DFT results

Boltzmann equation in r²SCAN run on hexagonal ZnSe finished: off-diagonal fraction κ_OD/κ_L at 300 K (BTE, r2SCAN) = 0.31 %, ratio of κ_L in the most conductive direction to that in the least conductive at 300 K (Boltzmann transport, r²SCAN) = 1.06, lattice contribution to the thermal conductivity along the least conducting axis at 300 K, calculated by solving the BTE with the r²SCAN functional = 16.56 W/mK, average phonon broadening relative to mode frequency at 300 K from the BTE with the r2SCAN functional = 0.92 %, Tr(κ_L)/3 at 300 K from DFT (r2SCAN) and the Boltzmann transport equation = 16.89 W/mK, isotropically averaged lattice contribution to the thermal conductivity for a crystallite size of 20 nm at 300 K (DFT, r2SCAN) = 3.85 W/mK [experimental value: ZnSe (F-43m): thermal conductivity = 18 W/(m K) (polycrystal, CVD)]